Calculated properties

Task: estimate the HSE06 result for the (10-11) face of rhombohedral magnesium zirconate (MgZrO3) (R-3, rhombohedral) (8.8 Å thick).
Answer: computed band gap 5.34 eV